compound & space group & case & theory & D(E) averaged from about 0.4 eV below to about 0.4 eV above EF [states/eV per atom] \\
\hline
Fe2Al3Ga & Fd-3m & on the lattice of Fe2Al3Si & r²SCAN & 0.588 \\
IrPdNi4Ge4Si2 & I4mm & - & r²SCAN & 0.451 \\